Calculated properties

At the r2SCAN+rVV10 level, As2 Ca6 P1 S1 (P2_1/c) shows a volume magnetization μ_0M of 0.043 T and a DOS spin polarization at E_F of 97 %.

At the r2SCAN level, Ga2 Mn1 Zr8 (Immm) shows a worst-axis resistivity scaling figure of merit ρ_0 × λ of 37.6 ×10⁻¹⁶ Ω m².

At the r2SCAN level, Al1 Cu1 Sc4 (Cm) shows a C46 of -1.1 GPa.

According to r2SCAN, Cr1 Mn2 Zn1 (Fm-3m) has an enthalpy of formation of -0.07 eV per atom.